First-principles data

According to r2SCAN+rVV10, RbBaPS4 [Pnma] has a bulk modulus of 24 GPa.
According to DFT-r2SCAN, YRh6Sb4 [P-6m2] has a volume of 18.1 Å³ per atom.
According to r2SCAN+rVV10, orthorhombic ZrPuLiSe₄ [Imma, no. 74] has a states at the Fermi level per eV per atom of its element (Pu 6d) of 0.003, a states at the Fermi level per eV per atom of its element (Pu 5f) of 0.19, a states at the Fermi level per eV per atom of its element (Zr 4d) of 0.013 and a states at the Fermi level per eV per atom of its element (Se 4p) of 0.003.
At the DFT-r2SCAN level, tetragonal Pd₃TiCa₂As₄ [P-4m2, no. 115] shows a net moment of 0.02 μB per atom.
At the DFT-r2SCAN level, orthorhombic Ga₃ZnY₂ [Pmm2, no. 25] shows a resistivity times mean free path along worst axis of 20.1 ×10⁻¹⁶ Ω m².
At the DFT-r2SCAN level, trigonal Zn₂Ag₂Sr₃P₄ [P-3m1, no. 164] shows a bulk over shear modulus of 1.59, a longitudinal sound speed of 4.89 km/s, a transverse sound speed of 2.86 km/s, a mean sound speed of 3.17 km/s, a Debye temperature of 335 K and a minimum lattice thermal conductivity of 0.75 W/(m K).
According to DFT-r2SCAN, monoclinic Zn₂CuNi₆ [C2/m, no. 12] has a volume of 11.0 Å³ per atom.
At the DFT-r2SCAN level, orthorhombic Fe₅Y₂B₄ [Fmmm, no. 69] shows an absorption of a small sphere in water (400 to 700 nm) of 15 μm²/μm³ and an absorption of a small sphere in water (700 to 1350 nm) of 5.3 μm²/μm³.